| Crystal | Symmetry | Case | Method | Result |
|---|---|---|---|---|
| In3GaPSb2As | No. 25 | -3% uniaxial strain along [001] | PET-OMat-S (machine-learned potential) | energy relative to the unstrained cell 3.868 meV/atom; uniaxial stress, positive in tension -1.301 GPa |
| C | Fd-3m | +3% biaxial strain in the (110) plane | PET-OMat-S+D3(BJ) (machine-learned potential) | energy relative to the unstrained cell 36.06 meV/atom; mean in-plane stress, positive in tension 32.26 GPa |
| MgO2 | R-3m | +5.4% shear strain between [1-100] and [0001] | PBEsol | energy relative to the unstrained cell 5.190 meV/atom; shear stress 3.110 GPa |
| InGaPSb | No. 25 | +2% biaxial strain in the (001) plane | PBEsol | energy relative to the unstrained cell 5.360 meV/atom; mean in-plane stress, positive in tension 1.597 GPa |